PBE0@PBE run on ordered SnS1.75Se0.25 (R3m, No. 160) finished: calculated band gap = 2.42 eV
PBE+U run on Gd4Ir3Ge8 (Pmm2, No. 25) finished: net spin moment = 0.01 Bohr magnetons per atom